Relaxed structures from a DFT study of the reaction O-H* + AlMe2(OiPr) → O-AlMe(OiPr)* + CH4 (first ligand exchange) on chlorinated α-Al2O3(0001), with 5.1 terminal Cl and 5.1 bridging OH per nm²

They can include metastable forms and reference structures, such as a clean host or a free molecule. Learned potentials proposed many of the starting structures, and made any amorphous part.

A slab (Al57C4Cl14H23O85), relaxed in r2SCAN+rVV10 with the first 49 atoms held:
183
Lattice="12.5758 0 0 -6.2879 10.891 0 0 0 30" pbc="T T F"
Cl 7.958 1.451 6
Cl 3.473 2.996 6
Cl -1.035 4.543 6
Cl 7.07 6.114 6
Cl 2.557 7.667 6
Cl -1.926 9.218 6
Cl 6.163 10.778 6
H 1.761 1.189 7.833
H 9.84 2.75 7.829
H 5.354 4.301 7.833
H 0.86 5.86 7.831
H -3.632 7.416 7.831
H 4.453 8.972 7.831
H -0.038 10.528 7.832
Al 7.937 1.525 8.087
Al 3.446 3.079 8.087
Al -1.046 4.635 8.087
Al 7.04 6.192 8.087
Al 2.547 7.748 8.087
Al -1.944 9.303 8.087
Al 6.141 10.86 8.087
O 1.212 1.088 8.631
O 9.296 2.645 8.631
O 4.805 4.2 8.631
O 0.312 5.756 8.629
O -4.177 7.312 8.631
O 3.905 8.868 8.629
O -0.585 10.424 8.63
O 10.987 0.624 8.8
O 3.785 1.535 8.829
O 6.496 2.179 8.801
O -0.706 3.09 8.828
O 2.005 3.735 8.8
O 7.377 4.646 8.828
O -2.487 5.291 8.801
O 2.886 6.202 8.827
O 5.598 6.847 8.8
O -1.605 7.758 8.828
O 1.106 8.403 8.801
O 6.479 9.314 8.828
O -3.385 9.959 8.801
O 1.988 10.87 8.827
Al 5.338 1.126 9.641
Al 0.847 2.682 9.64
Al 8.931 4.238 9.641
Al 4.44 5.794 9.639
Al -0.051 7.349 9.64
Al -4.543 8.906 9.64
Al 3.542 10.462 9.64
Al 2.735 0.52 9.989
Al 10.818 2.075 9.984
Al 6.328 3.634 9.989
Al 1.836 5.187 9.98
Al -2.661 6.744 9.984
Al 5.43 8.3 9.986
Al 0.94 9.857 9.985
O 4.314 0.073 10.889
O 6.746 0.546 10.924
O 9.609 0.966 10.921
O -0.186 1.634 10.874
O 2.251 2.104 10.901
O 5.125 2.519 10.924
O 7.896 3.191 10.89
O 10.331 3.658 10.907
O 0.623 4.078 10.915
O 3.409 4.746 10.872
O 5.848 5.216 10.913
O 8.707 5.635 10.922
O -1.09 6.308 10.882
O 1.352 6.768 10.9
O 4.224 7.185 10.913
O 7.005 7.86 10.882
O -3.128 8.323 10.926
O -0.278 8.746 10.928
O 2.506 9.415 10.881
O 4.953 9.885 10.909
O -4.759 10.294 10.928
Al 12.562 0.008 11.745
Al 8.079 1.565 11.747
Al 3.578 3.115 11.722
Al -0.919 4.662 11.724
Al 7.171 6.228 11.739
Al 2.69 7.77 11.737
Al -1.812 9.336 11.742
Al 0.904 2.584 12.238
Al 4.508 5.703 12.247
Al 0.006 7.237 12.222
Al 3.621 10.371 12.245
Al 5.412 1.038 12.258
Al 8.997 4.139 12.256
Al -4.48 8.817 12.25
O 8.355 0.104 13.046
O 3.852 1.624 13.023
O -0.637 3.179 13.043
O 2.97 6.304 13.05
O 1.317 8.245 13.04
O 11.213 0.488 13.074
O 1.082 0.944 13.073
O 6.737 2.029 13.107
O 9.177 2.511 13.118
O 2.235 3.605 13.053
O 4.678 4.072 13.093
O 7.454 4.742 13.065
O -2.259 5.169 13.059
O 0.183 5.624 13.083
O 5.832 6.721 13.074
O 8.276 7.195 13.113
O -1.483 7.872 13.114
O 3.771 8.726 13.062
O 6.557 9.407 13.07
O -3.129 9.83 13.079
O -0.666 10.296 13.161
Al 0.966 9.812 13.883
Al 2.638 0.529 13.971
Al 6.242 3.628 14.022
Al 1.766 5.192 13.972
Al -2.735 6.751 14.009
Al 5.323 8.311 14.001
Al 10.748 2.042 14.068
Al 3.632 3.023 14.305
Al -0.861 4.562 14.297
Al 7.223 6.142 14.34
Al 8.144 1.495 14.364
Al 2.737 7.77 14.371
Al -1.73 9.293 14.367
Al 6.307 10.797 14.356
O 2.475 1.969 15.145
O 5.162 2.578 15.092
O 0.69 4.19 15.121
O 1.607 6.632 15.149
O 9.647 1.039 15.208
O -2.013 3.538 15.173
O 6.061 5.092 15.19
O 8.779 5.739 15.155
O 4.28 7.288 15.153
O -2.876 8.223 15.204
O 2.277 9.359 15.234
O 5.109 9.741 15.174
O -4.684 10.389 15.154
O 6.969 0.438 15.333
O -0.298 1.528 15.289
O -1.243 6.163 15.315
O -0.144 8.862 15.316
O 4.194 0.008 15.382
O 7.76 3.081 15.367
O 3.277 4.596 15.37
O 6.87 7.732 15.375
Al 1.033 2.643 15.848
Al 9.125 4.189 15.889
Al 4.611 5.743 15.892
Al 0.156 7.174 15.857
Al -4.347 8.847 15.899
Al 5.506 1.189 16.094
H -1.76 6.024 16.132
Al 3.698 10.401 16.082
H -2.745 10.757 16.089
H 11.866 1.217 16.194
H 7.222 2.953 16.205
H 2.743 4.431 16.172
H 6.311 7.62 16.164
Al 0.921 9.952 16.544
O 2.437 10.088 17.506
Cl 11.435 0.372 17.671
H 4.79 0.154 17.812
Cl 6.099 2.456 17.789
H -1.177 9.372 17.804
C -0.657 10.333 17.774
Cl 1.389 2.968 17.901
Cl 0.088 7.032 17.945
Cl 9.316 4.404 17.97
Cl 4.617 5.975 17.981
Cl -4.28 8.926 17.995
H -0.224 10.513 18.758
H 9.065 1.433 18.904
C 2.688 10.168 18.972
H 3.76 10.025 19.056
H 2.341 8.064 19.298
C 8.621 0.643 19.509
H 7.545 0.804 19.558
C 2.031 9.025 19.707
H 0.943 9.076 19.708
H 9.021 0.734 20.521
H 2.363 9.069 20.746

A slab (Al57C4Cl14H23O85), relaxed in r2SCAN+rVV10 with the first 49 atoms held:
183
Lattice="12.5758 0 0 -6.2879 10.891 0 0 0 30" pbc="T T F"
Cl 7.958 1.451 6
Cl 3.473 2.996 6
Cl -1.035 4.543 6
Cl 7.07 6.114 6
Cl 2.557 7.667 6
Cl -1.926 9.218 6
Cl 6.163 10.778 6
H 1.761 1.189 7.833
H 9.84 2.75 7.829
H 5.354 4.301 7.833
H 0.86 5.86 7.831
H -3.632 7.416 7.831
H 4.453 8.972 7.831
H -0.038 10.528 7.832
Al 7.937 1.525 8.087
Al 3.446 3.079 8.087
Al -1.046 4.635 8.087
Al 7.04 6.192 8.087
Al 2.547 7.748 8.087
Al -1.944 9.303 8.087
Al 6.141 10.86 8.087
O 1.212 1.088 8.631
O 9.296 2.645 8.631
O 4.805 4.2 8.631
O 0.312 5.756 8.629
O -4.177 7.312 8.631
O 3.905 8.868 8.629
O -0.585 10.424 8.63
O 10.987 0.624 8.8
O 3.785 1.535 8.829
O 6.496 2.179 8.801
O -0.706 3.09 8.828
O 2.005 3.735 8.8
O 7.377 4.646 8.828
O -2.487 5.291 8.801
O 2.886 6.202 8.827
O 5.598 6.847 8.8
O -1.605 7.758 8.828
O 1.106 8.403 8.801
O 6.479 9.314 8.828
O -3.385 9.959 8.801
O 1.988 10.87 8.827
Al 5.338 1.126 9.641
Al 0.847 2.682 9.64
Al 8.931 4.238 9.641
Al 4.44 5.794 9.639
Al -0.051 7.349 9.64
Al -4.543 8.906 9.64
Al 3.542 10.462 9.64
Al 2.732 0.521 9.986
Al 10.818 2.076 9.985
Al 6.328 3.633 9.989
Al 1.837 5.187 9.982
Al -2.66 6.743 9.983
Al 5.428 8.3 9.986
Al 0.941 9.857 9.986
O 4.312 0.076 10.882
O 6.748 0.549 10.922
O 9.609 0.965 10.92
O -0.187 1.635 10.875
O 2.251 2.103 10.901
O 5.125 2.519 10.925
O 7.897 3.191 10.889
O 10.332 3.662 10.91
O 0.624 4.079 10.917
O 3.411 4.744 10.875
O 5.848 5.215 10.914
O 8.708 5.635 10.925
O -1.089 6.307 10.884
O 1.354 6.768 10.905
O 4.223 7.185 10.915
O 7.003 7.86 10.882
O -3.13 8.322 10.92
O -0.278 8.744 10.926
O 2.506 9.413 10.884
O 4.952 9.884 10.911
O -4.763 10.294 10.926
Al 12.56 0.01 11.746
Al 8.082 1.566 11.746
Al 3.578 3.112 11.726
Al -0.916 4.663 11.729
Al 7.169 6.227 11.737
Al 2.691 7.769 11.743
Al -1.814 9.341 11.728
Al 0.905 2.583 12.239
Al 0.008 7.241 12.224
Al -4.487 8.817 12.244
Al 3.621 10.368 12.247
Al 5.413 1.039 12.254
Al 8.998 4.141 12.257
Al 4.51 5.697 12.25
O 8.357 0.099 13.048
O 3.856 1.629 13.023
O -0.634 3.184 13.043
O 1.317 8.248 13.049
O 11.212 0.489 13.072
O 1.082 0.943 13.074
O 6.735 2.027 13.114
O 9.179 2.51 13.111
O 2.238 3.602 13.051
O 4.685 4.065 13.106
O 7.455 4.741 13.066
O -2.255 5.176 13.073
O 0.182 5.629 13.093
O 2.975 6.302 13.054
O 5.829 6.719 13.077
O 8.271 7.197 13.108
O -1.489 7.864 13.113
O 3.77 8.724 13.073
O 6.553 9.407 13.073
O -3.138 9.826 13.064
O -0.672 10.292 13.131
Al 0.955 9.821 13.894
Al 2.641 0.528 13.97
Al 6.249 3.62 14.041
Al 1.772 5.184 13.969
Al -2.745 6.759 14.004
Al 5.322 8.31 14.011
Al 10.748 2.046 14.061
Al 3.642 3.013 14.314
Al -0.854 4.568 14.307
Al 7.219 6.141 14.332
Al -1.748 9.302 14.335
Al 8.146 1.492 14.36
Al 2.742 7.768 14.381
Al 6.299 10.796 14.359
O 2.471 1.969 15.146
O 5.164 2.574 15.138
O 0.694 4.186 15.122
O 8.779 5.749 15.148
O 1.609 6.619 15.147
O 9.649 1.046 15.2
O -2.009 3.54 15.17
O 6.069 5.091 15.195
O 4.283 7.28 15.173
O -2.878 8.229 15.202
O 5.093 9.746 15.18
O -4.691 10.388 15.158
O 4.169 0.025 15.297
O 6.977 0.409 15.309
O -0.301 1.529 15.286
O -0.166 8.883 15.266
O 2.271 9.336 15.276
O 7.775 3.084 15.354
O 3.273 4.59 15.355
O -1.213 6.161 15.4
O 6.861 7.734 15.358
Al 1.031 2.638 15.846
Al 0.173 7.221 15.821
Al 9.129 4.199 15.877
Al 4.611 5.724 15.891
Al -4.356 8.843 15.893
H -2.752 10.778 16.02
Al 5.529 1.154 16.104
Al 3.67 10.418 16.087
H 11.859 1.219 16.189
H 7.263 2.922 16.214
H 2.747 4.426 16.163
H -1.762 6.005 16.193
H 6.309 7.622 16.15
Al 0.871 9.916 16.569
H -1.508 9.537 17.474
O 2.356 10.249 17.526
C -0.887 10.422 17.622
Cl 11.44 0.369 17.666
H 4.657 0.335 17.798
Cl 6.346 2.386 17.79
Cl 1.378 2.969 17.903
Cl 9.42 4.516 17.939
Cl 0.437 7.574 17.902
Cl 4.582 5.815 17.989
Cl -4.356 8.857 17.995
H 4.304 8.846 18.634
H -0.489 10.378 18.632
C 2.683 10.247 18.974
H 9.61 0.223 19.106
H 2.811 8.1 19.215
C 3.448 8.981 19.294
H 7.232 0.45 19.666
H 0.824 9.565 19.891
C 1.493 10.427 19.887
H 3.83 9.036 20.315
H 1.89 10.525 20.899

A slab (Al57C4Cl14H23O85), relaxed in r2SCAN+rVV10 with the first 49 atoms held:
183
Lattice="12.5758 0 0 -6.2879 10.891 0 0 0 30" pbc="T T F"
Cl 7.958 1.451 6
Cl 3.473 2.996 6
Cl -1.035 4.543 6
Cl 7.07 6.114 6
Cl 2.557 7.667 6
Cl -1.926 9.218 6
Cl 6.163 10.778 6.001
H 1.761 1.189 7.833
H 9.84 2.75 7.829
H 5.354 4.301 7.833
H 0.86 5.86 7.831
H -3.632 7.416 7.831
H 4.453 8.972 7.831
H -0.038 10.528 7.832
Al 7.937 1.525 8.087
Al 3.446 3.079 8.087
Al -1.046 4.635 8.087
Al 7.04 6.192 8.087
Al 2.547 7.748 8.087
Al -1.944 9.303 8.087
Al 6.141 10.86 8.087
O 1.212 1.088 8.631
O 9.296 2.645 8.631
O 4.805 4.2 8.631
O 0.312 5.756 8.629
O -4.177 7.312 8.631
O 3.905 8.868 8.629
O -0.585 10.424 8.63
O 10.987 0.624 8.8
O 3.785 1.535 8.829
O 6.496 2.179 8.801
O -0.706 3.09 8.828
O 2.005 3.735 8.8
O 7.378 4.646 8.828
O -2.487 5.291 8.801
O 2.886 6.202 8.827
O 5.598 6.847 8.8
O -1.605 7.758 8.828
O 1.106 8.403 8.801
O 6.479 9.314 8.828
O -3.385 9.958 8.801
O 1.988 10.87 8.827
Al 5.338 1.126 9.641
Al 0.847 2.682 9.64
Al 8.931 4.238 9.641
Al 4.44 5.794 9.639
Al -0.051 7.35 9.64
Al -4.543 8.906 9.64
Al 3.542 10.462 9.64
Al 2.737 0.52 9.99
Al 10.818 2.076 9.984
Al 6.325 3.633 9.986
Al 1.836 5.188 9.984
Al -2.659 6.744 9.983
Al 5.429 8.299 9.983
Al 0.939 9.858 9.989
O 4.316 0.074 10.896
O 6.745 0.548 10.927
O 9.606 0.963 10.92
O -0.183 1.632 10.875
O 2.253 2.103 10.906
O 5.123 2.517 10.927
O 7.891 3.191 10.884
O 10.332 3.659 10.903
O 0.622 4.078 10.915
O 3.407 4.745 10.878
O 5.843 5.213 10.905
O 8.706 5.633 10.919
O -1.088 6.312 10.884
O 1.355 6.774 10.912
O 4.22 7.186 10.913
O 7.007 7.858 10.872
O -3.123 8.322 10.922
O -0.275 8.745 10.936
O 2.503 9.415 10.887
O 4.949 9.883 10.903
O -4.755 10.299 10.919
Al 12.565 0.001 11.733
Al 8.074 1.569 11.743
Al 3.581 3.112 11.732
Al -0.919 4.667 11.721
Al 7.166 6.227 11.726
Al 2.692 7.774 11.749
Al -1.81 9.334 11.749
Al 0.912 2.581 12.241
Al 8.99 4.148 12.247
Al 4.501 5.695 12.243
Al 0.012 7.246 12.238
Al -4.466 8.814 12.241
Al 3.613 10.374 12.237
Al 5.406 1.029 12.269
O 3.852 1.633 13.042
O -0.631 3.175 13.042
O 5.829 6.714 13.048
O 6.571 9.412 13.034
O 8.343 0.098 13.057
O 11.219 0.494 13.056
O 1.092 0.952 13.098
O 6.716 2.023 13.127
O 9.161 2.513 13.082
O 2.231 3.606 13.057
O 4.675 4.069 13.103
O 7.445 4.74 13.054
O -2.257 5.168 13.052
O 0.186 5.623 13.086
O 2.968 6.311 13.057
O 8.282 7.191 13.1
O -1.48 7.871 13.132
O 1.316 8.258 13.084
O 3.773 8.732 13.066
O -3.131 9.823 13.07
O -0.656 10.283 13.174
Al 0.967 9.826 13.95
Al 2.664 0.525 14.016
Al 10.727 2.06 14.01
Al 6.236 3.632 14.044
Al 1.764 5.195 13.979
Al -2.734 6.751 14.018
Al 5.347 8.292 13.962
Al 3.613 3.028 14.32
Al -0.86 4.568 14.297
Al 7.225 6.134 14.317
Al -6.236 10.805 14.327
Al 8.111 1.504 14.357
Al 2.738 7.765 14.39
Al -1.741 9.296 14.372
O 9.644 1.053 15.128
O -2.015 3.527 15.148
O 0.685 4.187 15.134
O 8.772 5.741 15.14
O 5.168 9.728 15.111
O 2.448 1.995 15.184
O 5.137 2.612 15.15
O 6.059 5.105 15.188
O 1.598 6.638 15.172
O 4.293 7.294 15.154
O -2.888 8.234 15.229
O -4.688 10.388 15.168
O 4.157 0.041 15.266
O 7.772 3.095 15.32
O 3.256 4.623 15.337
O -1.252 6.161 15.305
O 6.849 7.729 15.284
O 2.319 9.362 15.296
O 6.965 0.417 15.382
O -0.334 1.481 15.355
O -0.168 8.854 15.403
Al 3.724 10.378 15.831
Al 0.988 2.636 15.879
Al 9.131 4.195 15.872
Al 4.608 5.745 15.892
Al 0.15 7.145 15.925
Al -4.387 8.83 15.883
H 2.705 4.511 16.132
H -1.746 5.994 16.135
H 6.309 7.637 16.089
H -2.636 10.74 16.072
Al 5.502 1.236 16.157
H 11.759 1.231 16.192
H 7.271 2.948 16.208
Al 0.704 9.938 16.681
O -0.823 10.726 17.366
Cl 10.812 0.12 17.736
Cl 6.443 2.537 17.76
Cl 9.412 4.481 17.93
Cl 1.012 2.833 17.968
Cl 4.472 5.839 17.982
Cl -0.051 6.781 17.976
Cl -4.735 8.693 17.955
H 2.879 0.243 18.092
H 3.821 1.763 18.096
H 2.619 8.902 18.152
C 1.75 9.552 18.265
C 3.661 0.808 18.607
C 4.935 0 18.732
H -2.197 8.904 18.747
H 2.088 10.484 18.724
H 1.095 9.063 18.983
H 5.685 0.565 19.289
C -1.604 9.554 19.388
H 3.265 1.06 19.591
H -0.687 9.039 19.656
H -2.172 9.721 20.305

A slab (Al57C4Cl14H23O85), relaxed in r2SCAN+rVV10 with the first 49 atoms held:
183
Lattice="12.5758 0 0 -6.2879 10.891 0 0 0 30" pbc="T T F"
Cl 7.958 1.451 6
Cl 3.473 2.996 6
Cl -1.035 4.543 6
Cl 7.07 6.114 6
Cl 2.557 7.667 6
Cl -1.926 9.218 6
Cl 6.163 10.778 6
H 1.761 1.189 7.833
H 9.84 2.75 7.829
H 5.354 4.301 7.833
H 0.86 5.86 7.831
H -3.632 7.416 7.831
H 4.453 8.972 7.831
H -0.038 10.528 7.832
Al 7.937 1.525 8.087
Al 3.446 3.079 8.087
Al -1.046 4.635 8.087
Al 7.04 6.192 8.087
Al 2.547 7.748 8.087
Al -1.944 9.303 8.087
Al 6.141 10.86 8.087
O 1.212 1.088 8.631
O 9.296 2.645 8.631
O 4.805 4.2 8.631
O 0.312 5.756 8.629
O -4.177 7.312 8.631
O 3.905 8.868 8.629
O -0.585 10.424 8.63
O 10.987 0.624 8.8
O 3.785 1.535 8.829
O 6.496 2.179 8.801
O -0.706 3.09 8.828
O 2.005 3.735 8.8
O 7.377 4.646 8.828
O -2.487 5.291 8.801
O 2.886 6.202 8.827
O 5.598 6.847 8.8
O -1.605 7.758 8.828
O 1.106 8.403 8.801
O 6.479 9.314 8.828
O -3.385 9.959 8.801
O 1.988 10.87 8.827
Al 5.338 1.126 9.641
Al 0.847 2.682 9.64
Al 8.931 4.238 9.641
Al 4.44 5.794 9.639
Al -0.051 7.349 9.64
Al -4.543 8.906 9.64
Al 3.542 10.462 9.64
Al 2.736 0.52 9.988
Al 10.817 2.076 9.986
Al 6.328 3.631 9.991
Al 1.836 5.19 9.984
Al -2.657 6.742 9.979
Al 5.425 8.299 9.981
Al 0.941 9.859 9.993
O 4.318 0.078 10.897
O 6.749 0.555 10.937
O 9.602 0.962 10.932
O -0.182 1.635 10.874
O 2.26 2.101 10.915
O 5.126 2.515 10.941
O 7.89 3.185 10.894
O 10.333 3.656 10.906
O 0.626 4.075 10.918
O 3.408 4.742 10.88
O 5.844 5.211 10.908
O 8.709 5.63 10.917
O -1.084 6.307 10.873
O 1.357 6.772 10.905
O 4.218 7.181 10.911
O 7.004 7.857 10.867
O -3.132 8.325 10.905
O -0.273 8.755 10.926
O 2.502 9.422 10.888
O 4.945 9.885 10.895
O -4.758 10.304 10.913
Al 3.583 3.115 11.736
Al -0.917 4.672 11.727
Al 7.172 6.228 11.723
Al -1.814 9.329 11.731
Al 6.267 10.889 11.718
Al 8.076 1.56 11.764
Al 2.688 7.779 11.75
Al 0.909 2.592 12.238
Al 8.994 4.147 12.249
Al 4.503 5.696 12.241
Al 0.022 7.254 12.234
Al -4.464 8.812 12.23
Al 5.418 1.019 12.273
Al 3.592 10.37 12.25
O 7.444 4.737 13.049
O -2.251 5.163 13.049
O 3.796 8.718 13.039
O 6.577 9.413 13.016
O -3.13 9.833 13.05
O 8.324 0.093 13.108
O 11.217 0.492 13.054
O 1.088 0.962 13.093
O 3.871 1.631 13.087
O 9.162 2.514 13.102
O -0.628 3.179 13.051
O 2.238 3.605 13.063
O 4.677 4.069 13.118
O 0.189 5.625 13.076
O 2.977 6.303 13.061
O 5.835 6.713 13.05
O 8.276 7.189 13.082
O -1.508 7.867 13.054
O 1.33 8.25 13.062
O 6.708 2.028 13.179
O -0.65 10.328 13.211
Al 5.352 8.293 13.934
Al 2.645 0.517 13.983
Al 10.742 2.066 14.015
Al 6.248 3.653 14.044
Al 1.756 5.218 13.983
Al -2.724 6.745 14.001
Al 0.963 9.757 14.091
Al 3.596 3.054 14.331
Al -0.847 4.594 14.316
Al 7.232 6.145 14.312
Al -1.721 9.244 14.329
Al -6.233 10.798 14.307
Al 8.143 1.504 14.378
Al 2.753 7.75 14.385
O 0.707 4.181 15.121
O 8.775 5.737 15.097
O 5.203 9.711 15.094
O -4.683 10.384 15.142
O 9.678 1.045 15.153
O 2.459 1.987 15.21
O 5.136 2.67 15.226
O -1.994 3.53 15.168
O 6.073 5.109 15.186
O 1.594 6.648 15.181
O 4.32 7.289 15.154
O -2.902 8.213 15.167
O -0.211 8.868 15.238
O 2.385 9.319 15.234
O -0.331 1.466 15.345
O 3.256 4.64 15.348
O -1.213 6.191 15.301
O 6.876 7.727 15.33
O -2.175 10.845 15.316
O 7.805 3.135 15.355
O 7.034 0.544 15.567
Al 3.727 10.316 15.779
Al 5.366 1.111 15.867
Al 0.975 2.638 15.875
Al 9.189 4.255 15.906
Al 4.623 5.744 15.889
Al 0.169 7.298 15.923
Al -4.357 8.83 15.87
H 2.664 4.573 16.116
H 6.256 7.67 16.077
H -2.748 10.691 16.088
H 11.744 1.246 16.165
H 7.405 2.906 16.226
H -1.683 6.02 16.152
Al 7.312 0.26 17.463
O 5.524 0.65 17.56
H 2.845 0.884 17.679
Cl 9.648 4.95 17.849
Cl 4.403 10.739 17.772
Cl 0.734 2.86 17.95
Cl 4.578 5.758 17.99
Cl -0.062 6.928 17.977
Cl -4.352 8.921 17.971
Cl 8.061 2.175 18.118
H 2.097 8.853 18.135
H 3.615 2.315 18.404
C 3.408 1.25 18.539
C 1.535 9.671 18.58
C 4.683 0.491 18.766
H -1.796 10.308 18.838
H 0.649 9.237 19.044
H 2.744 1.142 19.396
H 2.164 10.102 19.363
H 5.624 2.056 19.912
C 5.424 0.986 19.986
H 6.366 0.461 20.143
H 4.798 0.809 20.861
